Calculated properties

Q: What does DD-PBE0 on HSE06 geometries give for a sulfur–scandium defect pair (S_{N}–Sc_{Al}) in wurtzite AlN (charge 0, spin 1/2, about Cs symmetry, nucleus: Al with 4 N at 1.84 to 1.91 Å, 3.1 Å from the atom with the most spin, mean of 2 alike) (remark: the isotropic part lacks core polarization)?
A: The ²⁷Al isotropic hyperfine coupling constant is -0.14 MHz and the b(²⁷Al) = (A∥ − A_iso)/2 is 2.10 MHz.

Q: What does DD-PBE0 on HSE06 geometries give for Hf on Al's site next to Hf on Al's site in alpha-Al2O3 (R-3c) (charge -1, spin 1/2, about Ci symmetry, nucleus: Al with 6 O at 1.74 to 2.05 Å, 3.34 Å from the atom with the most spin, mean of 2 alike) (remark: the isotropic part lacks core polarization)?
A: The ²⁷Al isotropic hyperfine coupling constant is 20.2 MHz and the b(²⁷Al) = (A∥ − A_iso)/2 is 1.15 MHz.